Simulation summary

Within r2SCAN molecular dynamics, the recoil ejection of Al from the surface of bare α-Al2O3(0001) (kick along the outward normal to the Al atom, which has 3 Al-O bonds to the surface and is outermost, 1.37 nm² cell at 0 K, one trajectory after a recoil of 16.96 eV) is found to have a highest force resisting the escape of Al from the surface of 9.19 eV/Å, an upward displacement of the Al atom at maximum force of 1.16 Å, an ejection angle from the surface normal as the Al clears the surface of 0 °, an E∥ of Al as it clears the surface of 0.00 eV, a kinetic energy in the slab upon escape of the aluminum atom of 0.98 eV and a greatest atomic displacement in the substrate at the instant the recoiling Al escapes of 0.25 Å.